DFT results

According to DFT-HSE06, beta′-MoO3 (P21/c) has a calculated widest gap near the Fermi level of 2.821 eV and a calculated gap between filled and empty levels of 2.821 eV. In experiments on MoO3 (Pnma), the optical gap is 3.1 eV (commercial sample, approximate, optical absorption edge). At the DFT-r2SCAN level, the (010) surface of Sc2NiAs (Amm2) (5.5 Å film) shows a surface energy of 1.74 J/m2. According to DFT-PBEsol, BaScAuS3 (Cmcm) has a mean electron mass of 0.97 m_e. At the DFT-r2SCAN level, Pt4Au4MgAg7 (R3m) shows an energy of formation of -0.13 eV/atom. At the r²SCAN+rVV10 level, a neutral vacant sulfur site (Va_S) in CaAl2S2Se2 (Cccm) (56-atom cell, from the pure elements) shows a defect formation energy of 3.93 eV. At the HISS level, the (110) MgTaIrZn surface (F-43m) (4.4 Å film) shows a work function of 4.11 eV. According to N12, a neutral Al vacancy in TiPdAl (P63/mmc) (36-atom cell, from the pure elements) (remark: doubtful: it includes the strain energy of another functional's geometry) has a defect formation energy of 2.23 eV. According to r²SCAN+SOC, the (110) PtAgCu2 surface (P4/mmm) (3.9 Å film) (remark: doubtful) has a density of states within about 0.2 eV of the Fermi level of 0.485 states/eV per atom. According to r²SCAN+SOC, BaPdP (I41md) has a volume of 24.1 Å³/atom. According to HSE06+D3(BJ), Sn3S3Se2Te (P1) has a calculated widest gap near the Fermi level of 0.548 eV and a calculated gap between filled and empty levels of 0.548 eV. At the r²SCAN+D3(BJ) level, a bismuth-for-arsenic substitution (Bi_As) in Zr3Ti3SiAs2 (P31m) (1 in 6) shows a substitution energy of 2.52 eV. At the r²SCAN+SOC level, Sc2Pd2Ge3 (Cmcm) shows a density of states within about 0.4 eV of the Fermi level of 0.432 states/eV per atom. According to DFT-r2SCAN, the (100) In3B2PAs4 surface (Imm2) (7.6 Å film) has a mean distance to the nearest neighbour of 2.279 Å, a distance between the film's outermost nuclei of 6.983 Å and a shortest distance between two atoms of 1.926 Å. According to DFT-PBEsol, BaIr2PdGa4 (R-3m) has a volume of 18.6 Å³/atom. According to SOGGA, a lead-for-silver substitution (Pb_Ag) in chalcopyrite silver aluminium selenide (I-42d) (1 in 10) has a substitution energy of 1.45 eV. According to BEEF-vdW, SrB2PbS6 (P-1) has a calculated band gap of 0.55 eV.